With DFT (LDA), we obtain for SnInSb₂ (Cmmm, No. 65) (using the AuSnSb₂ cell parameters) a DOS within ~0.2 eV of EF of 0.539 states/eV per atom.

Calculations on Ti₂TaSiC₄ (P3m1, No. 156) (under uniaxial strain of -0.8% in the [0001] direction) with DFT-PBEsol yield a DOS within ~0.2 eV of EF of 0.281 states/eV per atom, a strain energy of 0.456 meV/atom and a uniaxial stress (+ tensile, − compressive) of -1.543 GPa.

With DFT (LDA), we obtain for Ru₂VSi (Fm3̄m, No. 225) (under 7.5 GPa) (remark: not the ground state) a DOS within ~0.2 eV of EF of 1.084 states/eV per atom, an avg. Fermi velocity vF of 1.908 10⁵ m/s, a spin polarization around the Fermi energy of 23.73 % and a largest on-site spin moment of 0.318 Bohr magnetons.

With LAK, we obtain for AgIrSc₂ (Fm3̄m, No. 225) (using the Sc₂IrCu cell parameters) a DOS within ~0.2 eV of EF of 0.457 states/eV per atom and an avg. Fermi velocity vF of 5.448 10⁵ m/s.